Calculated properties

We ran DFT-r2SCAN on a (001)-oriented TiSe surface (Pnma) (9.4-Å-thick slab) and found that its E_surf is 1.11 J m⁻².